{"formula": "CsKSiH6", "sg": "F-43m", "case": "(110) surface, 11.4 Å film", "xc": "MS-B86bl", "electron affinity (EA) [eV]": 1.42}
{"formula": "Fr2HCl", "sg": "R-3m", "case": "(11-20) surface, 14.2 Å film", "xc": "GAM", "ionization energy [eV]": 3.45}
{"formula": "hexagonal Ba₅Ga₂Al₃Sn", "sg": "P6̄m2", "case": "substitutional Cd on the Ga site, doped with 12.5% cadmium", "xc": "HSE", "remark": "doubtful", "density of states within about 0.4 eV of the Fermi energy [states/eV per atom]": 0.266}
{"formula": "Ti3Mn5", "sg": "Im-3m", "xc": "GGA-PBEsol", "formation enthalpy [eV atom⁻¹]": -0.23}
{"formula": "tetragonal HfMn₄P₂(001) slab", "sg": "P4₂/mnm", "case": "9.0 Å thick", "xc": "HSEsol", "remark": "doubtful: it includes the strain energy of another functional's geometry", "surface formation energy [J m⁻²]": 3.20}
{"formula": "tetragonal CrIr₅(110) slab", "sg": "P4/mmm", "case": "5.7 Å thick", "xc": "r²SCAN", "magnetic moment [Bohr magnetons per atom]": 0.34}
{"formula": "TiNbPdZn", "sg": "P4mm", "case": "(110) surface, 5.9 Å film", "xc": "r²SCAN", "surface formation energy [J m⁻²]": 1.91}
{"formula": "orthorhombic WRh₃", "sg": "Pmmn", "xc": "GGA-PBEsol", "remark": "without LO-TO splitting", "highest optical phonon frequency at Γ [1/cm]": 254}
{"formula": "tetragonal VRu₂Si", "sg": "P4₂/mmc", "xc": "GGA-PBEsol", "density of states within about 0.4 eV of the Fermi energy [states/eV per atom]": 0.792, "spin polarisation near the Fermi level [%]": 14.36, "largest on-site spin moment [μB]": 0.450}
{"formula": "orthorhombic CaCuAl(100) slab", "sg": "Pnma", "case": "14.0 Å thick", "xc": "r²SCAN", "WF [eV]": 3.90}
{"formula": "B4CO4", "sg": "I-4", "case": "(110) surface, 12.1 Å film", "xc": "HISS", "calculated band gap [eV]": 6.59}
{"formula": "tetragonal NbFeNiGa(100) slab", "sg": "I4̄m2", "case": "3.8 Å thick", "xc": "r²SCAN", "average nearest-neighbor distance ⟨dNN⟩ [angstrom]": 2.408, "vertical distance between the film's topmost and bottommost nuclei [angstrom]": 2.210, "min. internuclear distance [angstrom]": 2.371}
{"formula": "Ni2AuIn2", "sg": "P3m1", "xc": "HSE", "density of states within about 0.4 eV of the Fermi energy [states/eV per atom]": 0.390}
{"formula": "Sr2AuAl7", "sg": "P4mm", "xc": "HSE", "density of states within about 0.4 eV of the Fermi energy [states/eV per atom]": 0.255}
{"formula": "orthorhombic WMoS₃Se", "sg": "Imm2", "case": "neutral W vacancy, 24-atom cell, μi = μi(pure element)", "xc": "optB88-vdW", "remark": "doubtful: it includes the strain energy of another functional's geometry", "E_f [eV]": 4.77}
{"formula": "monoclinic V₅Al", "sg": "C2/m", "xc": "HSE12", "density of states within about 0.4 eV of the Fermi energy [states/eV per atom]": 0.507}
{"formula": "L12 TiPt₃", "sg": "Pm3̄m", "case": "substitutional Zr on the Ti site, sublattice concentration 1/8", "xc": "HSE", "density of states within about 0.4 eV of the Fermi energy [states/eV per atom]": 0.301}
{"formula": "tetragonal TiAgAuGa", "sg": "P4/nmm", "xc": "TM", "remark": "doubtful: it includes the strain energy of another functional's geometry", "formation enthalpy [eV atom⁻¹]": -0.15}
{"formula": "hexagonal Ba₇SrS₈", "sg": "P6̄m2", "xc": "r²SCAN", "calculated band gap [eV]": 2.29}
{"formula": "ilmenite-type zinc metastannate", "sg": "R3̄", "xc": "r²SCAN", "formation enthalpy [eV atom⁻¹]": -1.75}
{"formula": "tetragonal Pb₂Sn₂TeS₃", "sg": "P4/mmm", "xc": "MS1", "volume [A^3/atom]": 27.7}
{"formula": "TiAuAl", "sg": "P-6m2", "case": "(11-20) surface, 6.5 Å film", "xc": "GGA-PBEsol", "density of states within about 0.2 eV of the Fermi energy [states/eV per atom]": 1.120}
{"formula": "rhombohedral La₂FeCoO₆", "sg": "R3̄", "xc": "r²SCAN", "magnetic moment [Bohr magnetons per atom]": 0.50}
{"formula": "Mg5In2Sn2", "sg": "C2/m", "case": "(001) surface, 18.5 Å film", "xc": "GGA-PBEsol", "WF [eV]": 3.74}
{"formula": "tetragonal MoCo₃Al₂", "sg": "P4/mmm", "xc": "PET-OMat-S (machine-learned potential)", "volume [A^3/atom]": 12.0}
{"formula": "monoclinic SrPbTi₂O₆", "sg": "C2/m", "case": "neutral Pb vacancy, 40 atoms/cell", "xc": "HSE", "calculated maximum gap around the Fermi energy [eV]": 2.271, "calculated E_gap (HOMO-LUMO) [eV]": 2.271, "experiment": "Pb0.5Sr0.5TiO3 (alloy): optical gap 3.55 eV (film)"}
{"formula": "rhombohedral Zn₄Al(101̄1) slab", "sg": "R3̄m", "case": "9.6 Å thick", "xc": "HSEsol", "WF [eV]": 4.19}
{"formula": "orthorhombic SnPbGe₄Si₁₀", "sg": "Amm2", "xc": "r²SCAN", "photon energy at which the absorption coefficient reaches 10 μm⁻¹ [eV]": 2.032, "reflectivity at 589 nm [%]": 43.88, "real refractive index (589 nm)": 4.849, "589 nm extinction coefficient": 0.596, "real refractive index (193 nm)": 0.936, "193 nm extinction coefficient": 2.586}
{"formula": "monoclinic Ta₄CrMo₅C₄N₆", "sg": "Cm", "case": "mid pair", "xc": "HSE", "density of states within about 0.4 eV of the Fermi energy [states/eV per atom]": 0.120, "spin polarisation near the Fermi level [%]": 22.53, "M_tot per cell [μB]": 2.8, "largest on-site spin moment [μB]": 2.535}
{"formula": "tetragonal Sc₅RhAu₄", "sg": "P4/mmm", "xc": "MS0", "remark": "doubtful: it includes the strain energy of another functional's geometry", "formation enthalpy [eV atom⁻¹]": -0.99}
{"formula": "tetragonal VW₂Si₆", "sg": "I4/mmm", "case": "substitutional Ta on the vanadium site, sublattice concentration 1/4", "xc": "GGA-PBEsol", "energy of substitution [eV]": 0.23}
{"formula": "orthorhombic Sr₂Ni₃(100) slab", "sg": "Immm", "case": "6.3 Å thick", "xc": "MGGAC", "density of states within about 0.2 eV of the Fermi energy [states/eV per atom]": 0.868}